crystal	space group	case	functional	remark	result
tetragonal SnO	-	started as Cmce	optB86b-vdW	-	ΔE (vs. P4/nmm phase) 0.00 meV per atom
LaYTaNbO8	P2	-	r²SCAN	-	volume 13.0 A^3/atom
Ga3PAsSb	Imm2	-	PBEsol	-	lowest q = 0 optical phonon frequency ν_opt (minus sign if imaginary) 56.37 cm^-1
NbMoN2	P-6m2	+1% biaxial strain in the (0001) plane	PBEsol	-	N(E) within ~0.2 eV of EF 0.440 states/eV per atom; average Fermi velocity 4.036 10⁵ m/s; energy difference ΔE with respect to the unstrained lattice 4.342 meV per atom; direction-averaged in-plane stress σip (positive for tension) 6.898 GPa
PbGe	F-43m	at 4 GPa	PBE	-	electronic density of states at the Fermi level N(EF) 0.120 states/eV per atom
Ca2Ge	P63/mmc	-	r²SCAN	-	calculated band gap Eg 0.00 eV
Ba2PbZrO6	P4/mmm	-	PBEsol	doubtful	calculated band gap Eg 1.58 eV
Hf2TiVN4	P4mm	-2.4% uniaxial strain along [100]	PET-OMat-S (machine-learned potential)	-	energy difference ΔE with respect to the unstrained lattice 6.935 meV per atom; uniaxial tensile stress (negative in compression) -8.565 GPa
KScSn2O6	Amm2	at 8 GPa	PBE0	-	calculated Eg (direct) 5.412 eV
TiGeO4	P21/c	-3% uniaxial strain along [100]	LDA	-	calculated band gap Eg 1.50 eV
SnReSTe3	P3m1	-	PET-OMAD-S (machine-learned potential)	doubtful: it includes the strain energy of another functional's geometry	formation enthalpy 0.03 eV atom⁻¹
Pb3SiC2	P3m1	-	r2SCAN+rVV10	-	volume 20.3 A^3/atom
ordered HgSe0.4Te0.6	I-4m2	-	LDA	-	compression modulus 50 GPa
rock-salt GaSb	-	-	PBEsol	-	N(E) within ~0.2 eV of EF 0.554 states/eV per atom; average Fermi velocity 11.68 10⁵ m/s; ΔE (vs. Pm-3m phase) -83.52 meV per atom
ordered GaSe0.5S0.5	-	two-dimensional structure, +2% uniaxial strain along a shortest lattice vector, other dimensions held	PBE+D3(BJ)	doubtful	ionization potential (IP) 5.82 eV
W3MoSe8	Pmm2	at 3 GPa	GFN1-xTB (tight binding)	-	calculated Eg (direct) 1.231 eV